{"formula": "monoclinic hafnium(IV) oxide", "sg": "P2_1/c", "case": "nearest-neighbor La_Hf–W_Hf pair", "xc": "HSE06", "binding energy (positive if they attract) (Fermi level at mid-gap) [eV]": 0.67, "binding energy (positive if they attract) (between neutral defects) [eV]": 3.14}
{"formula": "beta-gallium sesquioxide", "sg": "C2/m", "case": "nearest-neighbor Fe_Ga–S_O pair", "xc": "HSE06", "remark": "Fe_Ga–S_O(+6) may not be converged; the host may rearrange around Fe_Ga–S_O(+6); S_O(+4) may not be converged; the host may rearrange around S_O(+4)", "binding energy (positive if they attract) (Fe_Ga(+1) + S_O(+4) + h⁺ → Fe_Ga–S_O(+6)) [eV]": 0.47}